Computed values

crystal & symmetry & system & method & remark & surface energy [J/m2] \\
\hline
orthorhombic W$_2$Mo & #63 & (001) surface, 4.5 Å film & PBEsol & - & 3.28 \\
orthorhombic YSc$_2$N$_3$ & #63 & (100) surface, 17.1 Å film & WC & doubtful: it includes the strain energy of another functional's geometry & 1.60 \\